{"formula": "Si", "sg": "Fd-3m", "case": "recoiling Si atom, bonded to 4 Si, 144-atom cell at 0 K, kicked about 3° off [311], 32° from pointing at a bonded neighbour, on a line that passes 1.2 Å from the Si atom 2.0 Å ahead, one trajectory after a recoil of 11.9 eV", "xc": "DFT (r2SCAN)", "remark": "not checked against measurements", "trajectory maximum of E_pot − E_pot(perfect crystal) [eV]": 10.73}
{"formula": "SiC", "sg": "F-43m", "case": "recoiling C atom, bonded to 4 Si, 184-atom cell at 0 K, kicked about 3° off [111], 68° from pointing at a bonded neighbour, on a line that passes 1.6 Å from the Si atom 3.2 Å ahead, one trajectory after a recoil of 20.6 eV", "xc": "PBEsol on r²SCAN geometries", "remark": "not checked against measurements", "trajectory maximum of E_pot − E_pot(perfect crystal) [eV]": 15.78}